Formula, Symmetry, measured, Method, Remark, Result
BePb3S2Te2, R3m, -, GGA-PBEsol, -, electron effective mass 0.59 electron masses
Pb₃Si₅Ge₈, R3m, -, HSE, doubtful: it includes the strain energy of another functional's geometry, formation energy 0.21 eV per atom
Y₆WO₁₂, R3̄, "formation enthalpy = -6694 kJ/mol, or -3.6515 eV/atom", r2SCAN+rVV10, -, formation energy -3.69 eV per atom
ordered Zn₀.₈Hg₀.₂Te, R3m, -, BEEF-vdW, -, formation energy -0.37 eV per atom
AuCuZn₄, C2/m, -, r²SCAN, -, volume 14.0 Å³ per atom
ZrC₂, P6/mmm, -, rSCAN, -, calculated band gap 0.00 eV
ordered Na₀.₇₅Li₀.₂₅CuS, C2/m, -, HSE, -, highest zone-centre vibration of the computed cell 337.2 cm⁻¹; energy of mixing from NaCuS and LiCuS in the P63/mmc structure 8.172 meV/atom
VMnGa, I4mm, -, GGA-PBEsol, without LO-TO splitting, highest zone-center phonon 348 cm⁻¹
Cd2In3GaO8, R-3m, -, r²SCAN, -, lowest optical phonon at the zone centre (negative if imaginary) 89.67 cm⁻¹; mean lattice thermal conductivity at 300 K 12.72 W/(m K); lattice thermal conductivity across the c axis at 300 K 13.01 W/(m K); lattice thermal conductivity along the c axis at 300 K 12.13 W/(m K); mean lattice thermal conductivity at 300 K with a single isotope of each element 12.83 W/(m K)
LiYSe₂, P3̄m1, -, r²SCAN, -, volume 23.3 Å³ per atom
WRh, Pmma, -, PBEsol+DMFT, -, largest lasting moment of a d shell in the paramagnet 0.016 μB; largest instantaneous moment of a d shell 1.274 μB; mass enhancement of the quasiparticles 1.041
CoPtSi2, Pmn21, -, SevenNet-l3i5 (machine-learned potential), -, formation energy -0.60 eV per atom